First-principles data

Fe2MnNi2Pd, film, in (110) orientation,, ≈7-Å-thick layer with the outermost Mn substituted by Pt, indices in the ordered crystal's lattice basis / r2SCAN meta-GGA / net magnetization: 1.71 μB per atom
Al6Hf3Nb3Pd4 (Amm2) / rev-vdW-DF2 / electronic DOS in a window of about ±0.4 eV centered on the Fermi energy: 0.590 states/eV per atom
Cd6O8Sn (Fm-3m), neutral missing O atom (6-fold site), simulation box of 30 atoms / DD-RSH-CAM / calculated widest gap in the density of states around EF: 0.780 eV / calculated HOMO-LUMO gap: 0.780 eV
As5GaIn6Sb2 (Cm), neutral missing In atom (site 6 of 6), 42-atom supercell, referenced to the pure elements / r2SCAN meta-GGA / formation enthalpy: 1.78 eV
Pd3Ta (Pmmn), (001) surface plane, 14.5 Å slab / HSE06 hybrid DFT (remark: doubtful: it includes the strain energy of another functional's geometry) / specific surface energy: 1.77 J/m²
HgZn7SeTe7 (Pm), Bi substituting for Te (site 3 of 7), 1 in 14 / DFT (PBEsol) (remark: doubtful) / net μ_spin per cell: 0.333 μ_B / largest single-site spin moment (m_max): 0.058 μ_B
InLa3MnS7 (P6_3) / HSE06 hybrid DFT (remark: not the ground state; doubtful) / calculated energy band gap: 2.95 eV
MgO6V2Zr (R3), neutral missing O atom (site 2 of 2), simulation box of 40 atoms / DFT (PBEsol) / net μ_spin per cell: 16 μ_B / largest single-site spin moment (m_max): 1.583 μ_B